With r²SCAN with spin–orbit coupling, we obtain for Ag2PdBr4 [Cmce] a SOC-corrected r2SCAN band gap of 0.70 eV.